First-principles data

SnCu3O5 (No. 194)
functional: r2SCAN+rVV10
remark: the magnetic order is undecided
net magnetic moment: 0.14 μB per atom

CoMg2Se3 (No. 166)
functional: r2SCAN+rVV10
remark: the magnetic order is undecided
net magnetic moment: 0.00 μB per atom

Bi4Ag2Se7 (No. 166)
functional: r2SCAN+D4
net magnetic moment: 0.00 μB per atom

InRuCaGe2 (No. 59)
functional: r²SCAN
net magnetic moment: 0.00 μB per atom

Be3Sb2P4 (P21212)
functional: r2SCAN+rVV10
net magnetic moment: 0.00 μB per atom

CaMg3Zn2Bi4 (C2/m)
functional: r2SCAN+rVV10
net magnetic moment: 0.00 μB per atom

InMoO3 (P4/nmm)
functional: r²SCAN
net magnetic moment: 0.00 μB per atom

Ga3LuO6 (No. 14)
functional: r2SCAN+rVV10
net magnetic moment: 0.00 μB per atom

VBaC (No. 8)
functional: r²SCAN
remark: the magnetic order is undecided
net magnetic moment: 0.03 μB per atom

SnCuV2 (No. 12)
functional: r²SCAN
net magnetic moment: 0.00 μB per atom

NiRb2Se3 (No. 139)
functional: r²SCAN
net magnetic moment: 0.00 μB per atom

Co12Fe3W2Y2 (No. 166)
functional: r²SCAN
net magnetic moment: 1.34 μB per atom